Calculated properties

With a mean-field microkinetic model on RPBE//rev-vdW-DF2 (worse than guessing on published processes), we obtain for the Rh(η4-C4H6)Cp/purge/NH<sub>3</sub>/purge sequence for thermal ALD of Rh on Rh(211) (doses: 10 Pa for 2 s then 100 Pa for 10 s, with 5 s purges) (remark: this model missed its lab check; every site acts as a step edge in the model; the precursor already loosens a ligand as it lands; the model has no sink for the precursor's carbon, so any that stays limits growth; no growth of Rh, with solid C favoured; that may be false, as this functional puts deposition too far uphill) a net areal density of Rh atoms added per cycle at 100 °C of 0.00 atoms/nm² and a net areal density of Rh atoms added per cycle at 200 °C of 0.00 atoms/nm².
With a mean-field microkinetic model on RPBE//rev-vdW-DF2 (worse than guessing on published processes), we obtain for thermal ALD of RhSi on Si-terminated MnP-type RhSi(011) (axes b < a < c) from Rh(Me-amd)(CO)2, then Si2H6 (doses: 10 Pa for 2 s then 100 Pa for 10 s, with 5 s purges, Me-amd: N,N'-dimethylacetamidinate) (remark: this model missed its lab check; growth from the precursor alone may be false; the precursor already loosens a ligand as it lands; the model has no sink for the precursor's carbon, so any that stays limits growth; unlimited, CVD-like growth from an endless supply of gas, with solid C favoured) a net areal density of Rh atoms added per cycle at 300 °C of 67 atoms/nm² and a net areal density of Si atoms added per cycle at 300 °C of 49 atoms/nm².